Computed values

## gaseous GaCl2(hfac), name: dichloro(hexafluoroacetylacetonato)gallium
binary-encounter-Bethe (BEB) theory on G0W0 levels//ωB97X-D3(BJ) results
remark: this method missed its lab check
peak value of the total electron ionisation cross-section Q_ion: 25.6 Å²

## amorphous indium gallium zinc oxide with an atomic ratio of In:Ga:Zn = 1:2:1, Ga atom (bonded to 6 O; to 5 O without the defect; 3.67 Å from the defect) at an O vacancy with one H 2.4 Å away (charge -1; as H on metal; the missing O was bonded to 3 Ga; the metals nearest to the vacant site are Ga at 1.4 Å, Zn at 2.0 Å, Ga at 2.3 Å, Zn at 3.0 Å and Ga at 3.2 Å)
r2SCAN results
remark: not checked against measurements; a learned potential made the glass; metals trap two of the electrons, and in HSE06 such forms are almost never as stable as charge +1; without the cell's charged background, about 0.2 eV higher per unit of positive charge; with the core hole its sign may differ
initial-state contribution to the Ga 1s binding energy shift from the average over Ga atoms in the defect-free film: -0.14 eV
initial-state ΔBE(Ga 1s) vs. the same atom without the defect: -0.03 eV

## film of HfO₂ on SiO₂-covered Si(001), Si atom (bonded to 4 Si at 2.36 to 2.38 Å; 5.6 Å from the defect's centre; 1.7 Å into the Si from the Si/SiO2 interface at the channel's upper face) at interstitial H (charge 0; spin moment 1 μB; 1.4 Å into the amorphous SiO2 from the Si/SiO2 interface at the channel's upper face) in a stack
r²SCAN ΔSCF on HSE06 geometries results
remark: atoms' shifts narrowly missed their lab check; one small model of the interface; the mean of any spin-split line; the frozen core made Si's shifts 12% too large in test molecules
ΔE_B(Si 2p) referenced to the mean E_B inside the Si without the defect: -0.08 eV

## Cl-covered W(110) (5.3 Cl atoms per nm² on the terrace), etch step *WOCl2 + *Cl → WOCl3(g) (the W is an adatom, and takes Cl from the terrace), cell area 1.13 nm²
rev-vdW-DF2//r²SCAN+rVV10 results
remark: not checked against measurements; a higher saddle may lie on the way; the open-shell product is less sure; the saddle may be that of another motion
E_a,overall (largest rise from any state to a later one, incl. desorption): 4.68 eV

## amorphous indium-gallium oxide (3:1 In:Ga), O atom (neighbours Ga at 1.85 Å (which has 3 O), In at 2.23 Å (5 O), In at 2.27 Å (6 O); 3.12 Å from the defect) at an O vacancy with one H 2.6 Å away (charge 0; as H on metal; the missing O was bonded to 2 In and 1 Ga; the metals nearest to the vacant site are Ga at 1.9 Å, In at 2.3 Å, In at 2.3 Å, Ga at 3.0 Å and In at 3.4 Å)
LAK on r²SCAN geometries results
remark: a learned potential made the glass; this form is never the stable one in HSE06
s-orbital spin population in the atom's PAW sphere: 0.006 electrons
p contribution to the atom's net spin in its projector augmented-wave (PAW) sphere: 0.078 electrons

## amorphous indium gallium zinc oxide with an atomic ratio of In:Ga:Zn = 3:1:1, O atom (bonded to 2 In and 1 Ga; 2.77 Å from the defect) at an O vacancy (charge 0; the missing O was bonded to 3 In and 1 Zn; nearest metals In at 1.8 Å, In at 2.1 Å, Zn at 2.4 Å, In at 2.4 Å and Ga at 2.9 Å)
LAK on r²SCAN geometries results
remark: such values missed their lab check; a learned potential made the glass
¹⁷O quadrupolar coupling constant C_Q: 5.10 MHz

## dissociation of adsorbed Al(CH₃CH(CH₂)CH₃)(ethylcyclopentadienyl) into adsorbed Al(ethylcyclopentadienyl) and adsorbed CH₃CH(CH₂)CH₃ on the Al/Ru-terminated (110) surface of RuAl
r²SCAN+rVV10//rev-vdW-DF2 results
remark: this method puts whole depositions too far uphill; an adsorbate's ring lies on the surface, and has nearly left its metal; the slab's lower magnetic state isn't used
energy of reaction with all species adsorbed separately: -0.23 eV

## reaction Cu(acac)* → Cu* + acac* on Al/Cu-terminated η2-CuAl(001) (axes b < c < a), acac: acetylacetonate
harmonic transition-state theory on r²SCAN+rVV10//rev-vdW-DF2 results
remark: the same calculation in rev-vdW-DF2 missed its lab check on barriers
log10(k_1/s⁻¹), forward step, T = 200 °C: 6.7
log10(k_1/s⁻¹), forward step, T = 300 °C: 8.1
log10(k_1/s⁻¹), forward step, T = 400 °C: 9.1
log10 of the backward rate constant in site⁻¹ s⁻¹ at 300 °C and unit coverages: 8.4

## gas-phase ligand exchange between InH₂(CH₃) and AlH₃ to form InH₃ and AlH₂(CH₃)
collision theory for hard spheres 5 Å across results
remark: not checked against measurements; no saddle was found, and the real rate may be far lower; a second search found a slower path, over a saddle
upper bound on log10 k_HPL at 100 °C (k in cm³/molecule/s): -9.4
upper bound on log10 k_HPL at 200 °C (k in cm³/molecule/s): -9.3
upper bound on log10 k_HPL at 300 °C (k in cm³/molecule/s): -9.3
upper bound on log10 k_HPL at 400 °C (k in cm³/molecule/s): -9.2

## MgO, Ga dopant on a Mg site adjacent to a vacancy on the Mg sublattice, charge +2, spin 3/2, about C2v symmetry, nucleus: O with 6 Mg at 2.09 to 2.14 Å, 5.12 Å from the atom with the most spin, mean of 2 alike
HSE06 results
l = 1 component of the spin population in the atom's PAW sphere: 0.028 electrons

## monoclinic ZrO₂ [P2₁/c, No. 14], Ta dopant on a Zr site adjacent to H in an interstitial position, charge -1, spin 1/2, about C1 symmetry, nucleus: Ta with 1 H at 1.81 Å and 7 O at 2.07 to 2.32 Å, part of the defect and with the most spin
r²SCAN on HSE06 geometries results
remark: transition-metal guests' couplings missed their lab check; the orbital term is left out, and may be large; the isotropic part lacks core polarization; in a test radical the isotropic part was over 25% off the all-electron value
dipolar hyperfine coupling constant of ¹⁸¹Ta (T in A∥ = a_iso + 2T): -52.6 MHz

## zinc blende Al₀.₆₇Sc₀.₃₃N co-doped with 4.17% Zn and 4.17% Hf on the cation sites, fully relaxed Al₂₈Sc₁₆Hf₂Zn₂N₄₈ supercell, one special quasi-random structure
r²SCAN+rVV10 results
Al effective coordination number: 4.0
average bond length of Al: 1.913 Å
Sc effective coordination number: 4.0
average bond length of Sc: 2.074 Å
Zn effective coordination number: 4.0
average bond length of Zn: 2.045 Å